First-principles data

1. LaScFe₂O₆ in #146: r2SCAN calculated largest eigenvalue gap in the neighborhood of the Fermi level 0.689 eV, calculated occupied-unoccupied gap 0.689 eV
2. MgPSe₃ in #148, ultrathin sheet, 3 layers: LDA conduction band minimum below the vacuum level 4.1 eV
3. Al8C3N4 in R-3m: rev-vdW-DF2 density of states within about 0.4 eV of the Fermi energy 0.090 states/eV per atom
4. GdRuSi in #129, (100) surface, 6.3 Å film: r2SCAN density of states within about 0.2 eV of the Fermi energy 0.603 states/eV per atom, spin polarisation in the vicinity of the Fermi level -4.85 %, maximum site-projected spin moment 6.883 μ_B
5. Y₃Co in #62, (001) surface, 15.4 Å film: HSE06 (remark: doubtful: it includes the strain energy of another functional's geometry) surface energy per unit area 1.2 J m⁻²
6. TaCu₂Al in #99, Ga_Al defect, 1 in 8: HSE06 substitutional energy 0.2 eV
7. ScGe₂Sb₃Te₈ in #8, ultrathin sheet, 1 layer: SG4 (remark: doubtful: it includes the strain energy of another functional's geometry) E_f -0.1 eV atom⁻¹
8. MoPt₅ in #65: TM (remark: doubtful: it includes the strain energy of another functional's geometry) E_f -0.2 eV atom⁻¹
9. Pd₈InSn₂ in #71: PET-OMat-S (machine-learned potential) volume per atom 17 Å³/atom
10. Li₂AlBS₄ in #82, Ge_B defect, 1 in 8: HSE06 calculated largest eigenvalue gap in the neighborhood of the Fermi level 2.518 eV, calculated occupied-unoccupied gap 0.940 eV, total spin magnetic moment of the cell 1 μ_B, maximum site-projected spin moment 0.203 μ_B
11. ZrTiSe2Te2 in Pm: r2SCAN (remark: doubtful: it includes the strain energy of another functional's geometry) E_f -1.2 eV atom⁻¹
12. ScTi₃ in #194, neutral V_Sc defect, 24-atom cell, Ti-rich: vdW-DF3-opt1 (remark: doubtful: it includes the strain energy of another functional's geometry) formation energy 3.3 eV